Within rVV10, Mg₂CdI₆ (space group C2/m, no. 12) is found to have an electron effective mass of 0.67 electron masses.

BiSb₅WO₁₂ (space group P1, no. 1) was studied in HSE, where its calculated band gap equals 3.49 eV.

TiV₂Ir (space group P4₂/mmc, no. 131) was studied in PET-OMat-S (machine-learned potential), where its elastic constant C44 equals 75.65 GPa, its Poisson's ratio (Hill average) equals 0.330, its longitudinal speed of sound in a polycrystal equals 5.680 km/s, its transverse speed of sound in a polycrystal equals 2.863 km/s and its elastic Debye temperature equals 393.6 K.

Mg₃BN₃ (space group P6₃/mmc, no. 194) (under biaxial strain of +0.75% in the (0001) plane) was studied in GGA-PBEsol (remark: without LO-TO splitting), where its highest zone-center phonon equals 1805 cm⁻¹.

V₂GaC (space group R3m, no. 160) was studied in PET-OMat-S (machine-learned potential), where its elastic constant C44 equals 131.8 GPa, its Poisson's ratio (Hill average) equals 0.208, its longitudinal speed of sound in a polycrystal equals 7.088 km/s, its transverse speed of sound in a polycrystal equals 4.305 km/s and its elastic Debye temperature equals 618.5 K.

Na2SnGeTe4 (space group Fmm2) was studied in GGA-PBEsol (remark: doubtful: the gap is so narrow that the bands may be inverted), where its hole mass (harmonic mean over directions) equals 0.529 m_e.

PdPtAgIn (space group I4/mmm) was studied in r²SCAN+SOC, where its formation energy equals -0.33 eV per atom.

Ba₂CuAgN (space group P4/mmm, no. 123) was studied in SevenNet-0 (machine-learned potential), where its volume equals 26.1 Å³ per atom.

Na₃AgLi₂Sb₂ (space group P3m1, no. 156) was studied in PET-OMat-S (machine-learned potential), where its formation energy equals -0.42 eV per atom.

Within HLE17, MgVBr4 (space group P2/m) is found to have a largest spin moment on one atom of 2.817 μB.

Within MACE-MPA-0 (machine-learned potential), SrNiAlGe₂ (space group I4mm, no. 107) is found to have an elastic constant C44 of 40.79 GPa, a Poisson's ratio (Hill average) of 0.278, a longitudinal speed of sound in a polycrystal of 4.697 km/s, a transverse speed of sound in a polycrystal of 2.603 km/s and an elastic Debye temperature of 320.3 K.

Within PET-OMAD-S (machine-learned potential), GeHfO₃ (space group P2₁/m, no. 11) is found to have a volume of 13.2 Å³ per atom.

Within AM05, WCo₃Al₂ (space group P4/mmm, no. 123) is found to have a density of states within about 0.2 eV of the Fermi level of 0.471 states/eV per atom.

Within r²SCAN, ordered In₀.₅Al₀.₂₅Ga₀.₂₅P₀.₇₅As₀.₂₅ (space group Cm, no. 8) is found to have a shortest distance from Al to its first shell of neighbours of 2.394 Å and a longest distance from Al to its first shell of neighbours of 2.456 Å.

TiSnO₄ (space group I-4m2, no. 119) was studied in GGA-PBEsol, where its volume equals 12.7 Å³ per atom.

ordered Ba₀.₇₅Ca₀.₂₅HN (space group I4mm, no. 107) was studied in PBE0, where its calculated band gap equals 3.33 eV.

BeCd₂S₃ (space group P3m1, no. 156) was studied in M06-SX, where its calculated smallest direct gap equals 2.623 eV.

Ca₂SnF₈ (space group C2/m, no. 12) was studied in MS-B86bl, where its formation energy equals -3.13 eV per atom.

Within GGA-PBEsol, Ta₂Ru₂PtCo₃ (space group C2/m, no. 12) (remark: without LO-TO splitting) is found to have a highest zone-center phonon of 278 cm⁻¹.

Within r²SCAN+SOC, Ta₂Ge (space group I4/mmm, no. 139) (with the lattice vectors of Ta₂Sn) is found to have a density of states within about 0.2 eV of the Fermi level of 0.412 states/eV per atom and a mean Fermi velocity of 5.319 10⁵ m/s.

Cs₂PbZn₂Te₄ (space group C2/m, no. 12) was studied in GGA-PBEsol (remark: doubtful), where its electron effective mass equals 0.35 electron masses.

BeZnGeSiAs₄ (space group I-4, no. 82) was studied in r²SCAN, where its calculated band gap equals 0.96 eV.

RhSn₂ (space group Fm-3m, no. 225) was studied in GGA-PBEsol, where its bulk modulus equals 115 GPa.

Cu2AlBS4 (space group I-4) was studied in GGA-PBEsol (remark: without LO-TO splitting), where its highest zone-center phonon equals 619 cm⁻¹.

CaAg₃Ga₂ (space group Cmmm, no. 65) (under biaxial strain of -2% in the (001) plane) was studied in GGA-PBEsol (remark: doubtful), where its energy relative to the unstrained cell equals 7.176 meV/atom.

Within MS0, ordered Cd₀.₅Hg₀.₅S₀.₅Te₀.₅ (space group Pmm2, no. 25) is found to have a formation energy of -0.34 eV per atom.

MgBiS₂Br (space group C2/m, no. 12) was studied in HSE, where its volume equals 24.1 Å³ per atom.

Ba2CoZnO2Se2 (space group P3m1) was studied in GGA-PBEsol (remark: not the ground state), where its elastic constant C44 equals 29.32 GPa, its largest spin moment on one atom equals 2.155 μB, its Poisson's ratio (Hill average) equals 0.306, its longitudinal speed of sound in a polycrystal equals 4.081 km/s, its transverse speed of sound in a polycrystal equals 2.159 km/s and its elastic Debye temperature equals 257.4 K.

CuGePS (space group R3m) was studied in HSEsol, where its calculated band gap equals 0.61 eV.

W₃N₂ (space group R-3c, no. 167) was studied in DFT-LDA, where its density of states within about 0.2 eV of the Fermi level equals 0.478 states/eV per atom.

Within MACE-MPA-0+D3(BJ) (machine-learned potential), KPtO₆I (space group P312, no. 149) is found to have a formation energy of -0.97 eV per atom.

CdSn₂Te₂Se (space group C2, no. 5) was studied in DFT-LDA, where its density of states within about 0.4 eV of the Fermi level equals 0.211 states/eV per atom.